Simulation summary

Q: What does r2SCAN give for the (103) surface of YZnAsO [P4/nmm] (remark: may be polar)?
A: The surface formation energy is 0.94 J/m2.

Q: What does r2SCAN+U give for Fe17O18 [P-1]?
A: The ΔH_f is -1.45 eV atom⁻¹.

Q: What does r2SCAN give for the (001) surface of Ba2Ru3O10 [C2/m]?
A: The surface formation energy is 0.58 J/m2.

Task: estimate the r2SCAN result for a dilute Cr solute in Hf2Ti2N3 [C2/m].
Answer: dissolution energy of chromium 1.22 eV, solution enthalpy ΔH_sol of Cr at the solid solubility limit 1.22 eV and volume change per Cr solute atom -1.8 Å3